{"formula": "Ca3NiSi3 (calcium nickel silicide)", "sg": "C2/m", "xc": "DFT-r2SCAN", "ρλ along the worst axis [×10⁻¹⁶ Ω m²]": 52.2}
{"formula": "BaMgBiF (barium magnesium bismuth fluoride)", "sg": "P4/nmm", "xc": "r²SCAN+rVV10", "ab-plane effective electron mass [m0]": 0.27, "electron effective mass me* along the c direction [m0]": 1.1}
{"formula": "CoHF3", "sg": "P2_1/c", "xc": "r²SCAN+U+rVV10", "distance between the nearest hydrogen and fluorine atoms [Å]": 1.00, "distance between the nearest cobalt and fluorine atoms [Å]": 2.01}
{"formula": "Ca2AgSi3", "sg": "Fmmm", "xc": "DFT-r2SCAN", "reflectance at 450 nm [%]": 45, "reflectance at 550 nm [%]": 41, "reflectance at 633 nm [%]": 40, "reflectance at 650 nm [%]": 40}
{"formula": "Li2USnSe4", "sg": "P2/m", "xc": "DFT-r2SCAN", "energy separation between the spin-up and spin-down valence band maxima [eV]": 0.00, "opposite-spin conduction band edge above the CBM [eV]": 0.89}
{"formula": "Nb4C2BiAs", "sg": "P-6m2", "xc": "DFT-r2SCAN", "distance between the nearest niobium and carbon atoms [Å]": 2.20, "distance between the nearest niobium and arsenic atoms [Å]": 2.67, "distance between the nearest niobium and bismuth atoms [Å]": 3.02}
{"formula": "Ta2PdS5 (tantalum palladium sulfide)", "sg": "C2/m", "xc": "DFT-r2SCAN", "distance between the nearest palladium and sulfur atoms [Å]": 2.34, "distance between the nearest tantalum and sulfur atoms [Å]": 2.46}
{"formula": "Sr6Co3ScO12 (strontium cobalt scandium oxide)", "sg": "P1", "xc": "r²SCAN+U", "energy offset ΔE to the next same-spin valence band [eV]": 0.01}
{"formula": "C10H26Cl2N6NiO8", "sg": "P-1", "xc": "r²SCAN+rVV10", "distance to the convex hull [meV per atom]": 104, "atomization energy per atom [eV/atom]": 4.30, "theoretical density [g/cm³]": 1.72}
{"formula": "HfPd5As (hafnium palladium arsenide)", "sg": "P4/mmm", "xc": "DFT-r2SCAN", "L* value": 81, "a* value": -1, "b* value": 5, "chroma C*": 5}
{"formula": "MgScAlO4 (magnesium scandium aluminum oxide)", "sg": "Imma", "xc": "r²SCAN + SOC", "VB spin splitting [meV]": 0.00, "α (VB spin splitting) [eV Å]": 0.00, "conduction band spin-splitting energy [meV]": 0.00, "linear spin-splitting coefficient of the conduction band [eV Å]": 0.00}
{"formula": "Na2SrZrCl8 (sodium strontium zirconium chloride)", "sg": "P2/m", "xc": "r²SCAN+rVV10", "mean Bader effective charge QB of Na [e]": 0.89, "mean Bader effective charge QB of Sr [e]": 1.64, "mean Bader effective charge QB of Zr [e]": 2.47, "mean Bader effective charge QB of Cl [e]": -0.74}
{"formula": "Mg-Au-Zn compound Mg8AuZn2", "sg": "C2/m", "xc": "DFT-r2SCAN", "bare intraband plasma frequency ħω_p [eV]": 6.23, "smallest principal value of unscreened ħω_p [eV]": 6.00, "ħω of the lowest plasmon [eV]": 11.02, "plasmonic figure of merit −ε′/ε″ at 633 nm": 1.3, "solar absorptance αs (opaque) [%]": 20, "visible transmittance T_vis at a film thickness of 10 nm [%]": 17}
{"formula": "La-Ta-Ru compound LaTa2Ru2", "sg": "I4/mmm", "xc": "DFT-r2SCAN", "La 5d PDOS at EF (states/eV/La atom)": 0.76, "La 4f PDOS at EF (states/eV/La atom)": 0.069, "Ta 5d PDOS at EF (states/eV/Ta atom)": 0.82, "Ru 4d PDOS at EF (states/eV/Ru atom)": 0.38}
{"formula": "C6H9N3S", "sg": "P-1", "xc": "r²SCAN+rVV10", "mean Bader effective charge QB of C [e]": 0.27, "mean Bader effective charge QB of H [e]": 0.15, "mean Bader effective charge QB of N [e]": -1.00, "mean Bader effective charge QB of S [e]": 0.02}
{"formula": "Ca-Y-Zn compound Ca2YZn6", "sg": "P6/mmm", "xc": "DFT-r2SCAN", "mean Bader effective charge QB of Ca [e]": 1.37, "mean Bader effective charge QB of Y [e]": 1.64, "mean Bader effective charge QB of Zn [e]": -0.73}
{"formula": "La-Ru-Zn compound LaRuZn11", "sg": "C2/m", "xc": "DFT-r2SCAN", "modulus of the ruthenium nuclear quadrupole coupling e²Qq/h [MHz]": 23.6, "maximum ruthenium nuclear quadrupole resonance (NQR) frequency [MHz]": 7.05}
{"formula": "Zr-Ti-Pt compound ZrTiPt", "sg": "Imma", "xc": "DFT-r2SCAN", "net magnetic moment μ [μB per atom]": 0.00}
{"formula": "Y-Mn-Co compound YMn6Co6", "sg": "Immm", "xc": "DFT-r2SCAN", "volume per atom [Å³/atom]": 13.5}
{"formula": "ScNi4Ge2 (scandium nickel germanide)", "sg": "P4_2/mnm", "xc": "DFT-r2SCAN", "number of 4p electrons per germanium atom in filled states": 3.3, "EF-referenced center of mass of the occupied Ge 4p partial DOS [eV]": -4.04}
{"formula": "SrPdF6 (strontium palladium fluoride)", "sg": "R-3m", "xc": "DFT-r2SCAN", "formation enthalpy [eV/atom]": -2.57}
{"formula": "Pa2Se4I", "sg": "Ima2", "xc": "r²SCAN+rVV10", "D(EF) with spin-orbit interaction [per eV per atom]": 0.48}
{"formula": "RbLiHfSe3 (rubidium lithium hafnium selenide)", "sg": "Cmcm", "xc": "r²SCAN+rVV10", "mean atoms-in-molecules (AIM) basin volume for Rb [Å^3]": 27.0, "mean atoms-in-molecules (AIM) basin volume for Li [Å^3]": 3.2, "mean atoms-in-molecules (AIM) basin volume for Hf [Å^3]": 13.5, "mean atoms-in-molecules (AIM) basin volume for Se [Å^3]": 35.6}
{"formula": "CuMg2IrO6", "sg": "P21/c", "xc": "r²SCAN+U", "mean Bader effective charge QB of Cu [e]": 1.22, "mean Bader effective charge QB of Mg [e]": 1.77, "mean Bader effective charge QB of Ir [e]": 2.25, "mean Bader effective charge QB of O [e]": -1.17}
{"formula": "brannerite-type manganese metavanadate", "sg": "C2/m", "xc": "r²SCAN+U", "modulus of the vanadium nuclear quadrupole coupling e²Qq/h [MHz]": 6.48, "maximum vanadium nuclear quadrupole resonance (NQR) frequency [MHz]": 1.37}
{"formula": "ordered In1.5Ga0.5O3", "sg": "Cmc2_1", "xc": "r²SCAN shifted to the HSE06 gap", "calculated onset–gap separation (E_onset − E_gap) [eV]": 0.84, "photon energy hν at the 10 per micron onset of direct absorption [eV]": 3.89, "absorption coefficient at 589 nm from direct transitions [per μm]": 0.00, "maximum theoretical PV efficiency for a 0.5-micrometer-thick absorber (direct absorption only) [%]": 5.3}
{"formula": "Mn-Pd-Au compound Mn2PdAu2", "sg": "C2/m", "xc": "DFT-r2SCAN", "formation enthalpy [eV/atom]": -0.37}
{"formula": "lutetium manganite", "sg": "Pnma", "xc": "r²SCAN+U", "number of 5d electrons per lutetium atom in filled states": 1.2, "barycentre of the filled part of the Lu 5d band referenced to the valence band edge Ev [eV]": -4.55, "number of 4f electrons per lutetium atom in filled states": 14, "barycentre of the filled part of the Lu 4f band referenced to the valence band edge Ev [eV]": -3.53, "number of 3d electrons per manganese atom in filled states": 4.9, "barycentre of the filled part of the Mn 3d band referenced to the valence band edge Ev [eV]": -4.30}
{"formula": "MgCoMn3O8", "sg": "C2/m", "xc": "r²SCAN+U shifted to the HSE06 gap", "refractive index at 589 nm nearly normal to the ab plane": 2.06, "b-axis refractive index at 589 nm": 2.21, "refractive index at 589 nm for light polarized at 6° to a": 2.27}
{"formula": "Sr6Cr9O2S22", "sg": "R-3", "xc": "DFT-r2SCAN", "electric field gradient Vzz at Sr [×10²¹ V/m²]": 3.26, "asymmetry parameter η of the Sr EFG tensor": 0.34, "modulus of the strontium nuclear quadrupole coupling e²Qq/h [MHz]": 24.0, "maximum strontium nuclear quadrupole resonance (NQR) frequency [MHz]": 3.97, "electric field gradient Vzz at O [×10²¹ V/m²]": 2.09, "asymmetry parameter η of the O EFG tensor": 0.00}
{"formula": "K2NpF6", "sg": "Immm", "xc": "r²SCAN+U", "net magnetic moment μ [μB per atom]": 0.33}
{"formula": "Sc-Ir compound Sc2Ir", "sg": "Pnma", "xc": "DFT-r2SCAN", "N(EF) [per eV per atom]": 1.24}